Crystal & Symmetry & System & Method & Lattice parameter c [Å] & Theoretical density [g/cc] & Mean distance to the closest neighbouring atom [Å] & d$_{min}$(Pt–first shell) [Å] & d$_{max}$ from Pt to its first coordination shell [Å] & (100) out-of-plane strain [%] \\
\hline
Sr$_{2}$PtTeO$_{6}$ & I4/m, tetragonal & under biaxial strain of +1.5% in the (100) plane & PBE & 8.496 & 7.007 & 2.195 & 2.067 & 2.122 & -1.612 \\